Task: estimate the r2SCAN + spin-orbit coupling result for holes in SrNb2O6 [Pbam].
Answer: maximum power factor divided by relaxation time at 300 K 15 ×10¹⁰ W/(m K² s), maximum power factor divided by relaxation time at 600 K 32 ×10¹⁰ W/(m K² s) and maximum power factor divided by relaxation time at 900 K 44 ×10¹⁰ W/(m K² s)

Q: What does r2SCAN + spin-orbit coupling give for electrons in Ba2CuO2F [R-3m]?
A: The maximum power factor divided by relaxation time at 300 K is 18 ×10¹⁰ W/(m K² s), the maximum power factor divided by relaxation time at 600 K is 44 ×10¹⁰ W/(m K² s) and the maximum power factor divided by relaxation time at 900 K is 64 ×10¹⁰ W/(m K² s).

Q: What does r2SCAN + spin-orbit coupling give for holes in BaLaAgSeS2 [Cmcm]?
A: The maximum power factor divided by relaxation time at 300 K is 7.2 ×10¹⁰ W/(m K² s), the maximum power factor divided by relaxation time at 600 K is 18 ×10¹⁰ W/(m K² s) and the maximum power factor divided by relaxation time at 900 K is 27 ×10¹⁰ W/(m K² s).

Q: What does HSE06 + spin-orbit coupling give for holes in YCuSnSe2S [Cmcm]?
A: The maximum power factor divided by relaxation time at 300 K is 15 ×10¹⁰ W/(m K² s), the maximum power factor divided by relaxation time at 600 K is 34 ×10¹⁰ W/(m K² s) and the maximum power factor divided by relaxation time at 900 K is 49 ×10¹⁰ W/(m K² s).